Calculated properties

ordered CsCuS$_{0.5}$Se$_{0.5}$ (Amm2, no. 38), (010) surface plane, 8.0 Å film by HSE12s → calculated band gap 1.35 eV
ordered Zr$_{0.5}$Ti$_{0.5}$Te$_2$ (P2/m, no. 10), S substituting for Te (next to 1 Ti and 2 Zr), 1 in 16 by rVV10 → density of states within about 0.4 eV of the Fermi level 0.483 states/eV per atom
Ba$_2$Ca$_3$Ag$_2$ (C2/m, no. 12), (110) surface plane, 8.4 Å film by r²SCAN+SOC → surface energy 0.51 J/m2
Cd$_2$HgS$_2$Se (Cmc2$_1$, no. 36), (100) surface plane, 18.9 Å film by r2SCAN → ionization energy 5.92 eV
Mn$_2$TiSe$_4$ (P1, no. 1), Sb substituting for Se (next to 3 Mn and 1 Ti), 1 in 20 by r²SCAN+rVV10 (remark: doubtful: it includes the strain energy of another functional's geometry) → substitution energy 1.83 eV
Hf$_2$Ti$_3$N$_4$ (P$\bar{3}$m1, no. 164), P substituting for N (site 2 of 2), 1 in 16 by PBEsol → density of states within about 0.4 eV of the Fermi level 0.483 states/eV per atom
SrRh6As4 (P-6m2), Ge substituting for As (9-fold site), 1 in 12 by r²SCAN+SOC → density of states within about 0.4 eV of the Fermi level 0.456 states/eV per atom
Ir8Si3Ge (Pm) by HSE06 → calculated band gap 0.00 eV